Simulation summary

crystal, symmetry, functional, E_f [eV/atom]
FeNbSn, No. 216, r2SCAN meta-GGA, -0.03
Cu16Gd7O32Ta, No. 1, r²SCAN+U, -1.84